| Formula | Space group | Method | Result |
|---|---|---|---|
| hexagonal CuBaP | P-6m2, no. 187 | r2SCAN shifted to the HSE06 gap | theoretical onset–gap separation (E_onset − E_gap) 1.23 eV; photon energy hν at the 10 per micron onset of direct absorption 2.11 eV; direct-transition absorption coefficient α(589 nm) 9.7 per μm; ideal solar cell efficiency for a 0.5 μm thick absorber with direct absorption only 5.9 % |
| monoclinic SnNiCa | C2/m, no. 12 | HSE | theoretical electronic band gap 0.0 eV |
| CsNa2BSe3 | Pmmn | r2SCAN+rVV10 | conduction-band density-of-states effective mass 2.9 m0; effective density of states in the conduction band at 300 K 1.2e+20 cm⁻³; energy offset of the second conduction band from the first 0.02 eV; effective mass of holes 1.1 m0; hole DOS mass m_dh 1.6 m0; valence band effective density of states N_v at 300 K 5.1e+19 cm⁻³ |
| tetragonal In4AgNi | P4/mmm, no. 123 | r²SCAN | ρλ product along the least favorable axis 13.4 ×10⁻¹⁶ Ω m² |
| C9H11NO3S | P-1 | r2SCAN + spin-orbit coupling | spin-splitting energy ΔE (VB) 0.00 meV; valence-band linear Rashba/Dresselhaus spin-splitting coefficient 0.00 eV Å; conduction-electron spin splitting 0.00 meV; spin-splitting coefficient α_CB 0.00 eV Å |
| monoclinic CsMo2O13P3 | P2_1, no. 4 | r2SCAN+U | avg. Bader vol. (Cs) 35.4 Å³; avg. Bader vol. (Mo) 9.8 Å³; avg. Bader vol. (P) 2.8 Å³; avg. Bader vol. (O) 16.3 Å³ |
| orthorhombic Sn2ZrSe4 | Pbam, no. 55 | r2SCAN+rVV10 | shear modulus μ 11.7 GPa; elastic modulus 29.7 GPa; ν 0.27; ρ 5.37 g cm⁻³; bulk modulus 18.7 GPa; elastic anisotropy (universal index) 2.6 |
| monoclinic MnNiCl4 | P2/m, no. 10 | r2SCAN+U+rVV10 | first-neighbor distance r(Ni–Cl) 2.42 Å; first-neighbor distance r(Mn–Cl) 2.52 Å |